DFT results

With DFT (r2SCAN), we obtain for Rb2SrNpO4 (P2/m) an effective density of valence states at 300 K of 3.5e+20 per cm³, a distance to the next valence band of its spin of 0.20 eV and a distance to the valence top of the other spin of 2.26 eV. With DFT (r2SCAN), we obtain for the Ba-Pt-Zn-In compound Ba₂Pt₄Zn₃In (No. 115) a states at Fermi level with spin-orbit coupling of 0.40 per eV per atom. With DFT (r2SCAN), we obtain for TiMnAl6 (P4/mmm) a quadrupole coupling size (Mn) of 25.6 MHz and a highest NQR line (Mn) of 7.67 MHz. Calculations on Rb3Fe2S4 (Pnma) with r²SCAN+rVV10 yield a bulk modulus of 27 GPa. Calculations on PbHClF₂ (No. 11) with hybrid DFT (HSE06) yield a calculated least direct gap of 5.21 eV, a calculated band gap with spin-orbit coupling of 4.68 eV and a calculated least direct gap with spin-orbit coupling of 4.68 eV. Calculations on magnesium tin selenide (MgSn₂Se₄) (No. 5) with r²SCAN+rVV10 yield a formation energy of -0.62 eV per atom. Calculations on lanthanum yttrium tin carbide (La₂YSnC) (No. 123) with DFT (r2SCAN) yield a states at the Fermi level of 0.49 per eV per atom. With DFT (r2SCAN), we obtain for the Ba-Ag-In compound BaAg₂In₂ (No. 139) a plasma frequency of 5.25 eV, a rms Fermi velocity of 7.07 ×10⁵ m/s, a resistivity times mean free path of 13.6 ×10⁻¹⁶ Ω m², a lowest plasma frequency of 3.75 eV, a highest plasma frequency of 5.86 eV and a resistivity times mean free path along best axis of 10.9 ×10⁻¹⁶ Ω m². With r²SCAN+rVV10, we obtain for C₄H₆CdClN₃O₃S (No. 2) a calculated least direct gap of 5.17 eV. Calculations on the Ca-La-Mg-Ag compound CaLaMg₂Ag₄ (No. 166) with DFT (r2SCAN) yield a nearest neighbours (Mg–Ag) of 2.92 Å, a nearest neighbours (Ca–Ag) of 3.02 Å and a nearest neighbours (La–Ag) of 3.12 Å. Calculations on hafnium carbide (Hf₆C) (No. 162) with DFT (r2SCAN) yield a mean Bader basin volume (Hf) of 21.2 Å³ and a mean Bader basin volume (C) of 13.9 Å³. Calculations on Ti8PdCu3 (P4/mmm) with DFT (r2SCAN) yield an elastic constant (C11) of 227 GPa, an elastic constant (C12) of 69.9 GPa, an elastic constant (C13) of 120 GPa, an elastic constant (C33) of 175 GPa, an elastic constant (C44) of 88.5 GPa and an elastic constant (C66) of 46.2 GPa.